According to r²SCAN+rVV10, the (103) facet of Sc4As2O (I4/mmm) has a surface energy γ of 1.28 J/m².